DFT results

* La4IrCu2Si3HCl (space group #160): r²SCAN atomic volume 21.1 Å^3/atom